Task: estimate the PBE0-D3(BJ) result for the gas-phase reaction WEtF5 → WF5 + Et.
Answer: bond dissociation energy at 298 K (as an enthalpy) 188.3 kJ/mol and molar reaction entropy Δ_rS_m at 298 K and 1 bar 204 J/(mol K)